[PBEsol] Mg2RhAu (110) [#225], d_slab = 4.5 Å: work function = 3.85 eV
[PBEsol+SOC] Ru2Co [P-3m1], (0001) surface, 18.9 Å film: work function = 5.33 eV
[HISS] Pd4Au4Bi, slab model of the (100) surface, thickness t ≈ 9 Å (ordered-cell indices), Cu substitution at the outermost Au sites: work function = 4.38 eV
[r2SCAN] Co4Pt3 (100) [#139], d_slab = 5.3 Å (remark: doubtful: the cells may differ in a second way, such as a distortion that only some of them made, so their differences needn't come from the stated change): work function = 4.94 eV
[HSE06] Sc3RuPt2 (110) [#123], d_slab = 7.0 Å: work function = 3.91 eV
[PBEsol] YAu, slab model of the (100) surface, ca. 11 Å thick: work function = 3.41 eV
[HSE06] AuBi, slab model of the (001) surface, thickness ≈ 12 Å, Cu substituted for the outermost Au: work function = 4.27 eV
[v2-sregTM] PtAgBi2 (11-20) [#164], d_slab = 8.9 Å: work function = 4.34 eV